With DD-PBE0, we obtain for substitutional N on the O site in amorphous In-Zn-O (In:Zn = 1:5) (where the host O had bonds of 1.94 Å to Zn and 2.09 and 2.25 Å to In, Fermi level at the bottom of the conduction band, with respect to 1/2 N2 and 1/2 O2) (remark: a learned potential made the glass; not checked against measurements, and a related check on crystals missed; one site in one model; may include the glass's own relaxation) a formation energy in charge state +1 of 4.82 eV and a formation energy in charge state -1 of 3.60 eV.
Calculations on aluminum-site iridium in α-aluminium oxide (M_tot = 1 μ_B at q = +1, M_tot = 0 μ_B at q = 0) with HSE06 (remark: such values missed their lab check) yield a ΔE_rel at q = +1, initial geometry q = 0 of 0.99 eV, a Huang-Rhys parameter for charge state +1, from the relaxed geometry of charge state 0 of 11, an effective mode energy in charge state +1, one-dimensional +1/0 configuration coordinate of 80 meV, a ΔE_rel at q = 0, initial geometry q = +1 of 1.00 eV, a Huang-Rhys parameter for charge state 0, from the relaxed geometry of charge state +1 of 11 and an effective mode energy in charge state 0, one-dimensional +1/0 configuration coordinate of 80 meV.
With r2SCAN, we obtain for one added water molecule (whole or as two hydroxyls) in amorphous Ga-Zn oxide (Ga:Zn = 1:2) (at a site beside a void where it rests at charge 0 as two hydroxyls, with O bonded to Ga at 1.87 Å, Zn at 1.98 Å, and O bonded to Zn at 1.95 Å, Zn at 2.03 Å, Zn at 2.05 Å) (remark: a learned potential made the glass; not checked against measurements, and a related check on crystals missed; one site in one model; includes a lasting rearrangement of the glass) a reaction energy for dissociation of the molecule into two hydroxyls of -0.74 eV.
With r2SCAN, we obtain for an ordered alloy with Zn substituting for 1 of 8 Al atoms in aluminium nitride (space group #186) (wurtzite, charge-neutral Al7ZnN8 supercell, space group P3m1, uniaxial tension along [0001], other stress components relaxed) a total magnetic moment of the 16-atom cell at a tensile strain of 0% of 1 μ_B, a total magnetic moment of the 16-atom cell at a tensile strain of 1% of 1 μ_B, a total magnetic moment of the 16-atom cell at a tensile strain of 2.5% of 1 μ_B, a total magnetic moment of the 16-atom cell at a tensile strain of 5% of 1 μ_B, a total magnetic moment of the 16-atom cell at a tensile strain of 7.5% of 1 μ_B and a total magnetic moment of the 16-atom cell at a tensile strain of 10% of 1 μ_B.
With rev-vdW-DF2, we obtain for the SiF4 adsorbate on Ir(111) a F–Si bond distance in the adsorbate of 1.57 Å.
Calculations on calcium- and silicon-codoped wurtzite AlN, with 16.7% and 16.7% of cation sites occupied, respectively (unstressed single-domain crystal, disorder represented by a single Al32Ca8Si8N48 quasirandom cell) with PBEsol (remark: not checked against measurements) yield a piezoelectric coefficient e31 of -0.61 C/m2, a piezoelectric coefficient e15 of -0.38 C/m2 and a piezoelectric modulus e31,f of a laterally clamped film of -1.04 C/m2.
Calculations on TaPt2 (space group #63) (structure relaxed with r2SCAN, axes chosen so that a > b > c) with PBEsol yield a resistivity–mean free path product for transport along a, constant-λ approximation of 18.5 ×10⁻¹⁶ Ω m², a ρλ along the b axis at constant λ of 15.7 ×10⁻¹⁶ Ω m², a ρ₀λ product along c (constant mean free path approximation) of 13.6 ×10⁻¹⁶ Ω m² and a product of bulk resistivity and electron mean free path ρ0λ (constant λ, conductivity averaged over directions) of 15.7 ×10⁻¹⁶ Ω m².
With HSE06 ΔSCF on r2SCAN geometries, we obtain for an In atom (with a share of the trapped electrons; neighbours O at 2.11, 2.16, 2.16, 2.25 and 2.27 Å; nearest metal In at 2.82 Å; 3.74 Å from the defect) at an O vacancy holding one H (charge -1; as H on metal; the missing O was bonded to 1 In and 3 Zn; nearest metals Zn at 1.8 Å, Zn at 2.1 Å, In at 2.2 Å, Zn at 2.4 Å and Zn at 3.3 Å) in amorphous InZnO_x (In/Zn = 1/1) (remark: not checked against measurements; a learned potential made the glass; it may ionize in a larger cell; metals trap two of the electrons, and in HSE06 such forms are almost never as stable as charge +1; without the cell's charged background, about 0.2 eV higher per unit of positive charge) a ΔEB(In 3d) with respect to the pristine-film In average of -0.59 eV.
With r2SCAN, we obtain for oxygen-site phosphorus in indium gallium zinc oxide (space group #10) (cations ordered, O site, first shell of 2 Ga + 2 Zn with mean distance 2.03 Å, m_tot = 0 μB at q = +1 and 1 μB at q = 0, metastable (not lowest-energy) state at q = +1) (remark: one charge is never the lowest (negative U)) a generalised configuration coordinate offset ΔQ between the +1 and 0 charge states of 8.48 amu^½ Å and a max. atomic displacement, +1/0 of 0.66 Å.
Calculations on Ru_6 cluster on the clean distorted cubic TaN(100) surface (unreacted adsorbed state) with PBEsol (remark: the same calculation in r2SCAN+rVV10 missed its lab check; a larger cell may hold a lower, longer shape; a soft, vacancy-free slab, unlike the real crystal) yield an energy of the heaped or upright form less the flat-lying form of -0.24 eV.
With r2SCAN ΔSCF on r2SCAN+rVV10 geometries, we obtain for a surface Ni atom (bonded to H and 4 Si, and to Si of the adsorbate; 0.1 Å above the adsorbate-free surface's top heavy atom) beside reacted SiH4 (split into SiH3 (on Ni and Si) and H (on Si)) on NiSi(010) (clean surface, Pnma indexing, b = shortest axis) (at a coverage of 0.89/nm²) (remark: its lab check passed, but had no case like this; the thin slab distorts; the surface is metastable, as it has a lower form; other products may be lower) a ΔEB(Ni 2p3/2) relative to the substrate line of -0.51 eV, a Ni 2p3/2 CLS in the initial-state approximation, relative to the substrate peak of -0.50 eV and a screening component of the substrate-referenced nickel 2p3/2 binding-energy shift of -0.01 eV.
Calculations on the CH3NC(CH3)NCH2 adsorbate on Ru(0001) with rev-vdW-DF2 (remark: this method missed its lab check) yield an E_ads (negative if bound) of -3.41 eV and a formation energy referenced to gas-phase CH4, NH3 and H2 of 2.73 eV.